First-principles data

CuAu-I AlAs2Ga by HSE06 -> formation energy -0.53 eV/atom
BrCsPb26Se26 [Fm-3m] by r2SCAN -> formation energy -0.70 eV/atom
NiO4V [Cmcm] by r2SCAN+U -> formation energy -1.69 eV/atom
V5MoNi2 [P-4m2] by r2SCAN -> formation energy -0.13 eV/atom
HfLa2Mg2O12WZn2 [P2/c] by r2SCAN -> formation energy -2.91 eV/atom
Bi2O4Sr [I4/mmm] by r2SCAN -> formation energy -1.78 eV/atom
Cd4Rh4VZn [Cmmm] by r2SCAN -> formation energy -0.30 eV/atom
B6LiSi [Imma] by r2SCAN -> formation energy -0.14 eV/atom
calcium plumbate (Ca2PbO4) [Pbam] by r2SCAN -> formation energy -2.37 eV/atom
AlCuP4Sn2 [I-4] by r2SCAN+rVV10 -> formation energy -0.27 eV/atom
AlAsInSb [R3m] by r2SCAN+rVV10 -> formation energy -0.33 eV/atom
h-BN-type zinc oxide by LDA -> formation energy -1.62 eV/atom [experiment: ZnO (wurtzite, P63mc): formation enthalpy -350.5 kJ/mol (298.15 K)]
Au2Si6W3 [Immm] by r2SCAN -> formation energy -0.10 eV/atom
LaPdPt2 [R-3m] by PBEsol -> formation energy -0.89 eV/atom
Bi3Cs2In [R3m] by r2SCAN+rVV10 -> formation energy -0.38 eV/atom
AsSTa8 [C2/m] by r2SCAN -> formation energy -0.31 eV/atom
stishovite (silica) by r2SCAN -> formation energy -2.87 eV/atom [experiment: formation enthalpy -874.4 kJ/mol (stishovite, 298 K)]
Bi8Ni4Pb4Rb [P21] by r2SCAN -> formation energy -0.06 eV/atom
AgCuIn2Te4 [I-42m] by r2SCAN+rVV10 -> formation energy -0.33 eV/atom
hcp zinc [P63/mmc], no spin by r2SCAN -> formation energy 0.00 eV/atom
Mg3Ga8Al2Sn3P16 [P23] by r2SCAN -> formation energy -0.49 eV/atom
Ba21F12OS8Se6 [P31m] by r2SCAN -> formation energy -3.06 eV/atom
Mg7Nb18O36 [Pm] by r2SCAN -> formation energy -2.70 eV/atom
BeF4Hg [Cmcm] by r2SCAN -> formation energy -2.54 eV/atom
cubic antiperovskite GaNNi3 by HSE06 -> formation energy -0.23 eV/atom
NaPd3Si2 [Imma] by r2SCAN -> formation energy -0.63 eV/atom
CaLaNNi [Cmcm] by r2SCAN -> formation energy -0.76 eV/atom
metamunirite (sodium metavanadate) by r2SCAN+rVV10 -> formation energy -2.51 eV/atom [experiment: NaVO3 (C2/c): formation enthalpy -1147.7 kJ/mol (298 K)]
YAgTe2 [P-421m] by r2SCANh -> formation energy -1.16 eV/atom
molybdenum trisulfide (MoS3) [P21/m] by rev-vdW-DF2 -> formation energy -0.41 eV/atom [experiment: MoS3 (phase not stated): formation enthalpy -61.2 kcal/mol (298 K)]
Zn2InTi2TaO10 [Pbcm] by r2SCANh -> formation energy -2.62 eV/atom
RhSn4 [Ccce], no spin by r2SCAN -> formation energy -0.20 eV/atom